MoSCl3 (C2/c) by r²SCAN+U+rVV10 -> max. atomic moment 1.39 Bohr magnetons, Js 0.00 T, ferromagnetic stabilization energy relative to the lowest competing magnetic order -202 meV per magnetic atom
Fe2CoP (I-4) by r2SCAN meta-GGA -> max. atomic moment 2.77 Bohr magnetons, Js 1.57 T, abs((N_↑ − N_↓)/(N_↑ + N_↓)) at EF 41 %, ferromagnetic stabilization energy relative to the lowest competing magnetic order 66 meV per magnetic atom
mercury manganese fluoride (Hg2MnF6) (I4/m, tetragonal) by r²SCAN+U -> max. atomic moment 2.52 Bohr magnetons, Js 0.00 T, ferromagnetic stabilization energy relative to the lowest competing magnetic order -2 meV per magnetic atom
rubidium manganese vanadium oxide (RbMnVO4) (P6_3, hexagonal) by DFT (PBE) -> max. atomic moment 3.67 Bohr magnetons, Js 0.00 T, ferromagnetic stabilization energy relative to the lowest competing magnetic order -33 meV per magnetic atom